DFT results

formula, space group, functional, result
Sn2SiS4, P21/c, r²SCAN+rVV10, one-dimensional r.m.s. amplitude of vibration of tin atoms at 0 K 0.049 Å; one-dimensional r.m.s. amplitude of vibration of silicon atoms at 0 K 0.051 Å; one-dimensional r.m.s. amplitude of vibration of sulfur atoms at 0 K 0.057 Å
Mg2Ga2Se5, P-3m1, r²SCAN+rVV10, one-dimensional r.m.s. amplitude of vibration of magnesium atoms at 0 K 0.061 Å; one-dimensional r.m.s. amplitude of vibration of gallium atoms at 0 K 0.044 Å; one-dimensional r.m.s. amplitude of vibration of selenium atoms at 0 K 0.044 Å
Zn2GeO4, R-3, DFT (r2SCAN), one-dimensional r.m.s. amplitude of vibration of zinc atoms at 0 K 0.043 Å; one-dimensional r.m.s. amplitude of vibration of germanium atoms at 0 K 0.037 Å; one-dimensional r.m.s. amplitude of vibration of oxygen atoms at 0 K 0.060 Å
Ba3Sb2O, Pbam, r²SCAN+rVV10, one-dimensional r.m.s. amplitude of vibration of barium atoms at 0 K 0.041 Å; one-dimensional r.m.s. amplitude of vibration of antimony atoms at 0 K 0.043 Å; one-dimensional r.m.s. amplitude of vibration of oxygen atoms at 0 K 0.068 Å
β-KSiH3, Pnma, DFT (r2SCAN), one-dimensional r.m.s. amplitude of vibration of potassium atoms at 0 K 0.070 Å; one-dimensional r.m.s. amplitude of vibration of silicon atoms at 0 K 0.071 Å; one-dimensional r.m.s. amplitude of vibration of hydrogen atoms at 0 K 0.159 Å
AlTa2O6, P42/mnm, DFT (r2SCAN), one-dimensional r.m.s. amplitude of vibration of aluminum atoms at 0 K 0.042 Å; one-dimensional r.m.s. amplitude of vibration of tantalum atoms at 0 K 0.027 Å; one-dimensional r.m.s. amplitude of vibration of oxygen atoms at 0 K 0.052 Å
Nb4B3C2, Cmcm, DFT (r2SCAN), one-dimensional r.m.s. amplitude of vibration of niobium atoms at 0 K 0.030 Å; one-dimensional r.m.s. amplitude of vibration of boron atoms at 0 K 0.053 Å; one-dimensional r.m.s. amplitude of vibration of carbon atoms at 0 K 0.050 Å
SrPtIrO6, P312, DFT (r2SCAN), one-dimensional r.m.s. amplitude of vibration of strontium atoms at 0 K 0.041 Å; one-dimensional r.m.s. amplitude of vibration of platinum atoms at 0 K 0.028 Å; one-dimensional r.m.s. amplitude of vibration of iridium atoms at 0 K 0.028 Å; one-dimensional r.m.s. amplitude of vibration of oxygen atoms at 0 K 0.056 Å
DyCr4Al8, I4/mmm, DFT (r2SCAN), one-dimensional r.m.s. amplitude of vibration of dysprosium atoms at 0 K 0.034 Å; one-dimensional r.m.s. amplitude of vibration of chromium atoms at 0 K 0.041 Å; one-dimensional r.m.s. amplitude of vibration of aluminum atoms at 0 K 0.052 Å
SrMn2F6, P-31m, r²SCAN+U, one-dimensional r.m.s. amplitude of vibration of strontium atoms at 0 K 0.043 Å; one-dimensional r.m.s. amplitude of vibration of manganese atoms at 0 K 0.047 Å; one-dimensional r.m.s. amplitude of vibration of fluorine atoms at 0 K 0.070 Å
B20 CoSi, -, DFT (r2SCAN), one-dimensional r.m.s. amplitude of vibration of cobalt atoms at 0 K 0.036 Å; one-dimensional r.m.s. amplitude of vibration of silicon atoms at 0 K 0.044 Å
LiAuS, Fddd, DFT (r2SCAN), one-dimensional r.m.s. amplitude of vibration of lithium atoms at 0 K 0.102 Å; one-dimensional r.m.s. amplitude of vibration of gold atoms at 0 K 0.042 Å; one-dimensional r.m.s. amplitude of vibration of sulfur atoms at 0 K 0.056 Å